First-principles data

lithium calcium iron nitride Li₂Ca₆Fe₂N₅ [No. 12]
functional: r2SCAN
calculated energy band gap: 0.7 eV

ScIrSn [Imm2]
functional: PBE
ΔE_f: -0.8 eV per atom

beryllium thorium oxide BeThO₃ [No. 160]
functional: r2SCAN
mass per unit volume: 8.41 g/cc
cohesive energy of the solid: 6.94 eV per atom

KCu4Se4 [Cmmm]
functional: r2SCAN
mass per unit volume: 4.77 g/cc
energy above the convex hull of competing phases: 8 meV/atom
cohesive energy of the solid: 3.38 eV per atom
DOS at E_F: 0.49 per eV per atom

SiB₃O₆ [No. 5]
functional: PBE
average volume per atom: 29 Å³/atom

FeO(OH) [No. 43]
functional: r2SCAN
ΔE_f: -1.4 eV per atom
measured: FeO(OH) (goethite (α), Pnma): formation enthalpy -559.3 kJ/mol (298 K)

rubidium manganese fluoride RbMnF₄ [No. 15], transition: Curie
functional: PBE+U linear response, mean field
Curie temperature T_C in the mean-field approximation (linear-response method): 99 K

uranium platinum germanide U₃Pt₄Ge₄ [No. 71]
functional: r2SCAN
ΔE_f: -0.7 eV per atom

yttrium iron boride YFe₂B₂ [No. 139], no spin
functional: r2SCAN
bulk modulus: 125 GPa

A15 W₃Si [No. 223]
functional: PBE
average volume per atom: 15 Å³/atom

LiCdBO3 [P-6]
functional: an optimally tuned hybrid (PBE-based, with a spin-orbit correction)
calculated E_g,dir − E_g,fund (OT hybrid functional): 0.30 eV

KCuFeSe2 [Cccm]
functional: r2SCAN+rVV10
mass per unit volume: 4.89 g/cc
energy above the convex hull of competing phases: 7 meV/atom
cohesive energy of the solid: 3.80 eV per atom

titanium vanadium fluoride TiVF₆ [No. 148]
functional: r2SCAN+U
maximum local moment m_max: 2.11 μ_B
spontaneous magnetization: 0.32 T
energy of the lowest non-ferromagnetic order relative to the ferromagnetic state: 8 meV per magnetic atom

zirconium tantalum carbide Zr₄Ta₂C₅ [No. 12]
functional: r2SCAN
mass per unit volume: 8.83 g/cc
energy above the convex hull of competing phases: -2 meV/atom
cohesive energy of the solid: 7.90 eV per atom
DOS at E_F: 0.25 per eV per atom

MnTi3O6 [P1], double counting: fixed, kelvin: 600
functional: PBEsol+DMFT at 600 K with a fixed double counting
magnetic-ion PDOS normalized to the total DOS at the poorer DMFT gap edge (0 when the gap is absent or determined by a wide band): 0.0 %

Fe2TeSe3 [Pm]
functional: r2SCAN
calculated energy band gap: 0.5 eV